Formula, Space group, Case, Theory, Remark, Result
SnIn, P4/mmm, -, DFT (PBEsol), -, density of states within about 0.2 eV of the Fermi level 0.501 states/eV per atom; mean Fermi velocity 10.86 10⁵ m/s
Hf2GaSi, Pmn21, "(100) surface, 7.4 Å film", DFT (PBE), -, density of states within about 0.2 eV of the Fermi level 0.601 states/eV per atom
Al2Pd, Fm-3m, "(311) face, d_slab = 8.9 Å", DFT-LDA, -, density of states within about 0.2 eV of the Fermi level 0.487 states/eV per atom
FeSe, P4/nmm, "sheet, 4 layers", rev-vdW-DF2, doubtful, density of states within about 0.2 eV of the Fermi level 0.746 states/eV per atom